Calculated properties

OsAs2 (101) on a Si (100) substrate; r2SCAN+rVV10; ideal work of separation: 2.40 J/m2; shortest interfacial contact distance: 2.36 Å; interface dipole Δ: -0.0271 eV
Pbam Ru5Si3(010) on Pnnm CuSe2(001); r2SCAN+rVV10; ideal work of separation: 2.18 J/m2; shortest interfacial contact distance: 2.30 Å; work function difference (Ru5Si3 minus CuSe2): -0.677 eV
ZrB2 (0001) on an ilmenite-type CaSnO3 (0001) substrate; r2SCAN+rVV10 (remark: this method failed a lab check: work of separation); ideal work of separation: 2.21 J/m2
P-6m2 MoP(10-10) on I4/mcm Fe2B(001); r2SCAN+rVV10; ideal work of separation: 4.46 J/m2; shortest interfacial contact distance: 2.23 Å; work function difference (MoP minus Fe2B): 0.646 eV
YPtSb (110) on a BaSnO3 (110) substrate, coincidence cell 2; r2SCAN+rVV10; ideal work of separation: 1.90 J/m2; shortest interfacial contact distance: 1.98 Å; interface dipole Δ: -0.295 eV
F-43m InAs(110) on F-43m BN(110); r2SCAN+rVV10; ideal work of separation: 0.501 J/m2; shortest interfacial contact distance: 2.24 Å; interface dipole Δ: -0.823 eV
HgCdTe2 (112) [zincblende (110)] on a hexagonal MoTe2 (0001) substrate; r2SCAN+rVV10; ideal work of separation: 0.208 J/m2; shortest interfacial contact distance: 3.64 Å; interface dipole Δ: -0.00548 eV
PbS (100) on a Rb2HgO2 (001) substrate; r2SCAN+rVV10; ideal work of separation: 0.440 J/m2; shortest interfacial contact distance: 3.09 Å; interface dipole Δ: 2.10 eV